First-principles data

compound & symmetry & case & method & remark & result \\
\hline
Cu & Fm-3m & Pd on Cu's site at the 1/2⟨110⟩ edge dislocation, Burgers vector 1/2⟨110⟩, line along ⟨112⟩, glide plane (111), one defect per 8.7 Å of line & DFT-PBEsol & the same calculation in r2SCAN missed its lab check & defect–dislocation binding energy, positive for attraction 0.16 eV \\
In-Ga-O in the amorphous phase (In:Ga at. ratio 3:1) & - & O atom (neighbours Ga at 1.91 Å (which has 5 O), Ga at 1.93 Å (5 O), In at 2.13 Å (5 O); 3.03 Å from the defect) at an O vacancy (charge 0; the missing O was bonded to 1 In and 2 Ga; nearest metals Ga at 2.0 Å, In at 2.0 Å, Ga at 2.7 Å, Ga at 3.2 Å and In at 3.5 Å) & DFT-r2SCAN & not checked against measurements; a learned potential made the glass; with the core hole its sign may differ & O 1s BE shift (initial state only) vs. mean O BE of the defect-free film -0.04 eV; change in the atom's initial-state O 1s binding energy on introducing the defect 0.26 eV \\